Computed values

Within DFT (r2SCAN), ZnSiAsP (20-1) (space group #9) (outermost layer ZnP, subsurface SiAs, from the bulk band edges) is found to have a CBM depth below vacuum of 3.9 eV. La2NCl3 (010) (space group #72) (outermost layer Cl, subsurface La, from the bulk band edges) was studied in hybrid DFT (HSE06), where its CBM depth below vacuum equals 2.5 eV. The (110) surface of BeSiSb2 (space group I-42d) (ending in Sb over BeSi, from the bulk band edges) was studied in r2SCAN+rVV10, where its CBM depth below vacuum equals 4.2 eV. The (100) face of europous chloride (EuCl2) (space group #62) (outermost layer Cl, subsurface Cl, from the bulk band edges) was studied in r2SCAN+rVV10, where its CBM depth below vacuum equals 3.4 eV. Within hybrid DFT (HSE06), the (010) surface of LaPtO3 (space group Pbcm) (ending in LaO2 over Pt, from the bulk band edges) is found to have a CBM depth below vacuum of 4.9 eV. Within r2SCAN+rVV10, Cs4TlSbCl12 (101) (space group #141) (outermost layer Cl (out of SbCl3), subsurface half a plane of Cl, 2 Cs, TlCl3 (out of TlCl4) and Cs2Cl2, from the bulk band edges) is found to have a CBM depth below vacuum of 5.6 eV. Within DFT (r2SCAN), the (001) surface of SrHfV2O8 (space group C2/m) (ending in half a plane of Sr over O, from the bulk band edges) is found to have a CBM depth below vacuum of 2.2 eV. AgPtF5 (13-1) (space group #15) (outermost layer half a plane of F, subsurface F, half a plane of F and F, from the bulk band edges) was studied in DFT (r2SCAN), where its CBM depth below vacuum equals 7.2 eV. orthorhombic perovskite gadolinium orthogallate (100) (outermost layer 2 O, subsurface Gd, from the bulk band edges) was studied in DFT (r2SCAN), where its CBM depth below vacuum equals 2.3 eV. Rb2PaF7 (20-1) (space group #15) (outermost layer half a plane of F, subsurface half a plane of F and F, from the bulk band edges) was studied in DFT (r2SCAN), where its CBM depth below vacuum equals 4.5 eV. LiSrSb (100) (space group #62) (outermost layer half a plane of Sr, subsurface Li, Sb, Sb, Li, 2 Sr and Li, from the bulk band edges) was studied in r2SCAN+rVV10 (remark: The ionisation energy lies outside the usual range, so it may be wrong), where its CBM depth below vacuum equals 0.8 eV. Within r2SCAN+rVV10, SnGe3Te4 (100) (space group #31) (outermost layer SnGeTe2, subsurface Ge2Te2, from the bulk band edges) is found to have a CBM depth below vacuum of 3.7 eV.